Simulation summary

orthorhombic W₅Ag (Cmmm)
functional: PBEsol
ΔHf: 0.4 eV atom⁻¹